{"compound": "RbCd₄P₂Bi", "space_group": "R3̄m", "method": "MS-PBEl", "volume per atom [Å^3/atom]": 28.7}
{"compound": "Ga₂In₃P₃As₂", "space_group": "Imm2", "method": "HISS", "volume per atom [Å^3/atom]": 24.0}
{"compound": "D019 SnTi₃", "method": "MACE-MPA-0 (machine-learned potential)", "ΔHf [eV/atom]": -0.31}
{"compound": "Al₂In₂AsSb₃", "space_group": "Pmm2", "method": "PBEsol", "remark": "without LO-TO splitting", "highest Γ-point phonon frequency [cm-1]": 323}
{"compound": "strontium zinc phosphide (SrZn₂P)", "space_group": "I4̄m2", "method": "HSE06", "remark": "doubtful: it includes the strain energy of another functional's geometry", "ΔHf [eV/atom]": -0.45}
{"compound": "scandium zinc rhodium oxide (ScZnRhO₄)", "space_group": "Imma", "method": "r2SCAN", "largest Rh–ligand distance in the first coordination shell [Å]": 2.070}
{"compound": "Hg₂Li₂RbCsS₄", "space_group": "Cmm2", "method": "r2SCAN", "ΔHf [eV/atom]": -1.06}
{"compound": "galena (PbS)", "space_group": "Fm3̄m", "system": "+2% biaxial strain in the (111) plane, other dimensions held", "method": "r2SCAN", "calculated direct band gap [eV]": 0.801, "observed": "unstrained PbS (rocksalt, Fm-3m): smallest direct gap 0.41 eV (300 K)"}
{"compound": "CaRu2S6", "space_group": "P-31m", "method": "MACE-MPA-0 (machine-learned potential)", "elastic stiffness coefficient c44 [GPa]": 36.48, "highest Gamma-point phonon wavenumber of the calculated cell [cm-1]": 319.7, "VRH Poisson's ratio": 0.329, "longitudinal sound velocity vl (polycrystalline) [km s⁻¹]": 5.109, "isotropic aggregate VS [km s⁻¹]": 2.580, "Debye temperature derived from elastic moduli [K]": 322.1}
{"compound": "Pt6MgAl", "space_group": "Fm-3m", "method": "WC", "ΔHf [eV/atom]": -0.64}
{"compound": "Ni₃In intermetallic", "space_group": "P6₃/mmc", "system": "+4.5% biaxial strain in the (11-20) plane, other dimensions held", "method": "vdW-DF", "total magnetic moment per atom [Bohr magnetons per atom]": 0.04}
{"compound": "ZnCd₃Se₂Te₂", "space_group": "P3m1", "method": "PET-OMat-S (machine-learned potential)", "ΔHf [eV/atom]": -0.53}